| Formula | Space group | Case | Method | Calculated band gap [eV] |
|---|---|---|---|---|
| HfSe$_{6}$TaZr | R3, no. 146 | - | LDA | 0.00 |
| Hf$_{2}$S$_{8}$SnZr | C2/m, no. 12 | free-standing 2D crystal, 1 layer thick | r²SCAN+D3(BJ) | 1.34 |
| Y2PtAs2 | - | (11-20) film, about 8 Å thick (on the ordered crystal's own axes) | HSE06 | 0.41 |
| AsClSe | P6$_{3}$mc, no. 186 | free-standing 2D crystal, N = 5 layers | HISS | 0.00 |
| Ni$_{3}$Rb$_{2}$S$_{4}$ | Fmmm, no. 69 | - | WC | 0.67 |
| CoTa | Cmcm, no. 63 | - | PBEsol | 0.00 |
| AlGaSe$_{3}$ | Cc, no. 9 | - | HSE06 | 2.94 |
| (010)-oriented Co$_{3}$Ga$_{2}$Mn surface | Cmmm, no. 65 | thickness t = 5.9 Å | HSE06 | 0.00 |